First-principles data

| Crystal | Symmetry | Functional | Result |
|---|---|---|---|
| NaBeP | P-6m2 | PET-OMAD-S (machine-learned potential) | lowest zone-centre optic mode frequency (negative when imaginary) 152.9 cm^-1; mean κ_lat (T = 300 K) 15.15 W/(m K); κL (⊥ c, 300 K) 20.01 W/(m K); κL along the c axis at room temperature 5.438 W/(m K); average lattice thermal conductivity of the isotopically pure crystal at room temperature 15.15 W/(m K) |
| trigonal ZrAs2O6F2 | P-3m1 | HSE06+D3 | lowest zone-centre optic mode frequency (negative when imaginary) -30.64 cm^-1 |
| hexagonal Zr6CoIn2 | P-62m | r²SCAN | lowest zone-centre optic mode frequency (negative when imaginary) 68.97 cm^-1 |
| hexagonal MgAu2Al | P63/mmc | PET-OMat-S (machine-learned potential) | lowest zone-centre optic mode frequency (negative when imaginary) 12.44 cm^-1 |